Simulation summary

According to HISS, the (010) surface of Ba2AgIn2 [C2/m] (10.4 Å film) has a near-Fermi-level density of states (DOS, window half-width ≈ 0.2 eV) of 0.589 states/eV per atom. At the AM05 level, trigonal Ta2Mo2CN [P-3m1] shows a near-Fermi-level density of states (DOS, window half-width ≈ 0.4 eV) of 0.563 states/eV per atom. At the rVV10 level, a sheet of tetragonal Ca2FeO3Br [P4/nmm] (1 layer) (remark: not the ground state) shows a computed bandgap of 0.00 eV. At the r2SCAN+D3(BJ)-ATM level, monoclinic SrTa2V2O11 [Cm] shows a computed largest spacing between adjacent energy levels near the Fermi level of 3.191 eV and a computed ε(lowest unoccupied) − ε(highest occupied) of 3.191 eV. At the MS-PBEl level, Ta2GaC MAX phase [P63/mmc] shows a near-Fermi-level density of states (DOS, window half-width ≈ 0.4 eV) of 0.341 states/eV per atom. At the DFT (PBEsol) level, Si substituting for V (12-fold site) in V5Se4 [I4/m] (20% Si) shows a near-Fermi-level density of states (DOS, window half-width ≈ 0.4 eV) of 0.697 states/eV per atom. According to DFT (r2SCAN), the (10-10) rhombohedral iridium trifluoride surface [R-3c] (4.3 Å film) has a mean nearest-neighbour distance of 1.949 Å, a height difference between the highest and lowest nuclei in the film of 5.140 Å and a shortest interatomic distance of 1.866 Å. According to DFT (r2SCAN), a neutral tellurium monovacancy (V_Te) (next to 1 Hf and 2 Ti) in a sheet of Hf2TiSe2Te4 (27-atom cell, from the pure elements) has a defect formation enthalpy ΔHf of 1.98 eV.